1. Cs₂NaCoF₆ (space group Fm3̄m, cubic): PBEsol (remark: doubtful: the average over energy may be far from the value at the Fermi level itself, and can even change the other way) D(E) averaged from about 0.2 eV below to about 0.2 eV above EF 0.756 states/eV per atom
2. ordered WS₀.₅Se₁.₅, free-standing 2D crystal: PBE0@PBE (remark: doubtful) E_vac − E_VBM 5.96 eV
3. VCrSe₂ (space group C2/m, monoclinic), -2.4% uniaxial strain along [010]: PET-OMat-S (machine-learned potential) (remark: doubtful: it relaxed to a cell whose proportions differ from the given one's by over 8%) E_strain 3.070 meV/atom, σ (uniaxial, tension positive) -2.333 GPa
4. TiWC2 (space group P4/mmm): revPBE enthalpy of formation -0.49 eV per atom